Simulation summary

At the r2SCAN meta-GGA level, BiInCl6 [R-3] shows an incompressibility of 26 GPa.

At the MACE-MPA-0 (machine-learned potential) level, SrCaBi6 [Cmmm] (Cmmm ordering) shows a volume of 32.2 Å³/atom.

According to HSE06+D3, CSe2 [P4_2/mnm] has a calculated E_g^dir of 3.257 eV.

At the r2SCAN meta-GGA level, NpP [P6_3/mmc] (remark: doubtful: it relaxed to a cell whose proportions differ from the given one's by over 8%) shows a magnetic moment per atom of 2.00 μ_B/atom.

According to PET-MAD-S 1.6 (machine-learned potential), MgIn2SnAs4 [Fmm2] has a volume of 28.1 Å³/atom.

According to r2SCAN meta-GGA, Ta8Nb2Pd [C2/m] (-1.6% uniaxial strain along [010]) has a lattice parameter along the a axis of 16.77 angstrom, a lattice parameter b of 3.264 angstrom, a cell length c of 7.355 angstrom, a theoretical density of 14.87 g/cm3, a mean distance to the closest neighbouring atom of 2.834 angstrom and a distance from niobium to the closest atom in its first coordination shell of 2.830 angstrom.

At the evGW@r2SCAN level, Zn2NiO3 [P-3m1] shows a calculated E_gap of 3.15 eV.

According to RPA@r2SCAN, TiBi [Pm-3m] has a formation enthalpy of -0.04 eV/atom.